Calculated properties

| crystal | symmetry | case | theory | remark | result |
|---|---|---|---|---|---|
| Fe5Pt3 | Cmmm, no. 65 | (221)-oriented surface | DFT-r2SCAN | - | surface energy γ 1.9 J/m² |
| Co2ReTe4 | C2/m, no. 12 | - | r2SCAN+rVV10 | - | largest atomic magnetic moment 1.28 Bohr magnetons; volume magnetization μ0M 0.00 T; magnitude of the spin polarisation of the Fermi-level density of states 0.00 %; energy advantage of parallel spin alignment over the best alternative arrangement -21 meV per magnetic atom |
| FeNi8 | C2/m, no. 12 | - | DFT-r2SCAN | - | shear modulus 106 GPa; E-modulus 273 GPa |
| LiRh2Bi | Fm-3m, no. 225 | - | DFT-r2SCAN | - | incompressibility 142 GPa |
| ZnInGeAs3 | Cm | interstitial Ge | a hydrogen-like model (on r2SCAN+rVV10's band mass) | a hydrogen-like estimate | EC − ED (HSE06) 0.00 eV; min(ET − EV, EC − ET) for the deepest defect level in HSE06 0.02 eV |
| Li4PdCrO6 | C2 | - | r2SCAN+rVV10 | the magnetic order is undecided | net magnetic moment μ 0.2 μB per atom |
| TlTaO4 | P2/c, no. 13 | - | DFT-r2SCAN | - | net magnetic moment μ 0.0 μB per atom |
| LiReO3 | R3c | - | r2SCAN+rVV10 | - | incompressibility 156 GPa |
| wurtzite-stannite copper zinc germanium sulfide | Pmn21, no. 31 | - | r2SCAN+rVV10 | - | net magnetic moment μ 0.0 μB per atom |
| Gd7YV8F48 | Fm-3m | - | r2SCAN+U | - | D_calc 3.64 g/cm^3; energy relative to competing phases 69 meV atom⁻¹ |
| La2Cu7Ga3 | P2/m | (100) surface | DFT-r2SCAN | - | vacuum work function 3.8 eV |
| BaYAuSe3 | Cmcm, no. 63 | neutral selenium vacancy | DFT-HSE06 | - | net moment change per monovacancy (ΔM_vac) 0.00 Bohr magnetons |
| Sc3C4 | P4/mnc, no. 128 | temperature: 1600 | PET-MAD, by classical dynamics at 300 K | - | linear thermal expansivity at room temperature by molecular dynamics using a universal machine-learned force field 9.8 ppm/K |
| hexagonal lanthana | - | (01-11)-oriented surface | r2SCAN+rVV10 | - | E_vac − E_VBM 5.0 eV |
| CuZn2InSe4 | I-42m, no. 121 | - | derived from HSE06, and from the study of doping limits (r2SCAN+rVV10, against HSE06's band edges) | - | separation of the n-type and p-type Fermi-level pinning energies 0.94 eV |
| Sr8VMn15Sb16 | Cm, no. 8 | - | DFT-HSE06 | - | theoretical band gap 0.7 eV |